RPA@r²SCAN gives MgTaRuCu in F-43m a formation energy of -0.04 eV atom⁻¹.

BEEF-vdW gives Hf4CuAu3Ge8 in I-42m (remark: doubtful: it includes the strain energy of another functional's geometry) a formation energy of -0.28 eV atom⁻¹.

BEEF-vdW predicts that IrPtCu3Al5 in P4mm has a formation energy of -0.46 eV atom⁻¹.

PBEsol gives Sr2RuZrO6 in P4/mmm a formation energy of -2.61 eV atom⁻¹.

MACE-MPA-0 (machine-learned potential) gives Ti4W5 in I4/mmm a formation energy of -0.02 eV atom⁻¹.

PBEsol gives TaRu2 in P6_422 a formation energy of -0.01 eV atom⁻¹.

LAK gives Ba2FeBiO6 in Fm-3m (remark: not the ground state; doubtful: it includes the strain energy of another functional's geometry) a formation energy of -2.12 eV atom⁻¹.

r2SCAN predicts that CrPt9Au2 in P4/mmm (remark: doubtful) has a formation energy of -0.08 eV atom⁻¹.

r²SCAN+D3(BJ) predicts that H8TiP2F6 in P-3m1 has a formation energy of -1.52 eV atom⁻¹.

MACE-MPA-0 (machine-learned potential) gives Zr2NbSn2Se10 in P3m1 (remark: doubtful: it includes the strain energy of another functional's geometry) a formation energy of -0.81 eV atom⁻¹.

SCAN gives LaY4AlO9 in Cm (remark: doubtful: it includes the strain energy of another functional's geometry) a formation energy of -3.79 eV atom⁻¹.

r²SCAN+D3(BJ) gives NbMo2Se4Te2 in P3m1 (remark: doubtful: it includes the strain energy of another functional's geometry) a formation energy of -0.62 eV atom⁻¹.

HSE06 gives W2Nb3Ni in Pmmm a formation energy of 0.37 eV atom⁻¹.

PET-MAD-S 1.6 (machine-learned potential) gives LaAg2AlPb in I4mm (I4mm order with 100% unlike pairs) a formation energy of -0.37 eV atom⁻¹.

r2SCAN gives CaSiOSe2 in P212121 a formation energy of -1.96 eV atom⁻¹.

r²SCAN+rVV10 gives HfNbSe3Te in Pm a formation energy of -1.08 eV atom⁻¹.

optB88-vdW predicts that CSe2 in P4_2/mnm has a formation energy of 0.70 eV atom⁻¹.

PBEsol predicts that Ca2PdCuP2 in P-6m2 has a formation energy of -0.97 eV atom⁻¹.

LDA predicts that Mg5Zn in Pmma (remark: doubtful: it includes the strain energy of another functional's geometry) has a formation energy of -0.01 eV atom⁻¹.

r2SCAN gives AgGa2S3I in Cm a formation energy of -0.68 eV atom⁻¹.

LDA predicts that Li4HF3 in Pm-3m (remark: doubtful: it includes the strain energy of another functional's geometry) has a formation energy of -2.52 eV atom⁻¹.

revTPSS predicts that ZrTiFe2Ir2Ga2 in P-4m2 (remark: doubtful: it includes the strain energy of another functional's geometry) has a formation energy of -0.62 eV atom⁻¹.

LDA gives AuInO2 in R-3m (remark: doubtful: it includes the strain energy of another functional's geometry) a formation energy of -1.27 eV atom⁻¹.

r2SCAN predicts that Li2SiO3 in Cmc2_1 (remark: doubtful: it includes the strain energy of another functional's geometry) has a formation energy of -2.67 eV atom⁻¹. As measured, it has a formation enthalpy of -1648.1 kJ/mol (298 K).